First-principles data

triclinic Ag₂Mo₂O₇ by the study of doping limits (r²SCAN, against HSE06's band edges) → EC − EF at the n-type doping limit 1.14 eV
Cr₃C₂(130) slab (space group Cmcm, orthorhombic), spin-unpolarized by r²SCAN+rVV10 → vacuum work function 4.63 eV
SrCu₂Zn₃ (space group P6/mmm, hexagonal) by r²SCAN, from the Fermi surface → average unscreened plasma frequency 6.70 eV
MgCd3Te4 (space group Amm2) by the study of doping limits (r²SCAN+rVV10, against HSE06's band edges) → EC − EF at the n-type doping limit -0.12 eV, p-type doping limit above the VBM 0.00 eV